Simulation summary

CsBiNb2O7 (P4/mmm) was studied in MACE-MPA-0 (machine-learned potential), where its bulk modulus equals 76 GPa.
Within MS2, TaVC2 (P-6m2) (remark: doubtful) is found to have a mean Fermi velocity of 3.750 10⁵ m/s.
In5As2Sb3 (R3m) (under 1 GPa pressure) was studied in PET-OMAD-S (machine-learned potential), where its volume equals 31.3 Å³/atom.
ZrSi5C6 (P3m1) was studied in WC (remark: doubtful), where its hole mass (harmonic mean over directions) equals 0.562 m_e.
Within PBE, MgZn3O4 (Amm2) (uniaxially strained by +2.25% along [001], zero transverse strain) is found to have an energy relative to the unstrained cell of 3.039 meV/atom and a uniaxial stress, positive in tension of 3.579 GPa.
BiRu2AsO6 (R3) ((0001) biaxial strain, ε = -1%) was studied in MACE-MPA-0 (machine-learned potential) (remark: doubtful: it relaxed to a cell whose proportions differ from the given one's by over 8%), where its energy relative to the unstrained cell equals 1.257 meV/atom and its mean in-plane stress, positive in tension equals -1.495 GPa.
Within PBEsol, B3P2As (Cm) is found to have a hole mass (harmonic mean over directions) of 0.338 m_e.
Within MACE-MPA-0 (machine-learned potential), IrPtO4 (Pmmm) ((001) biaxial strain, ε = -1.5%) is found to have an energy relative to the unstrained cell of 8.418 meV/atom and a mean in-plane stress, positive in tension of -8.339 GPa.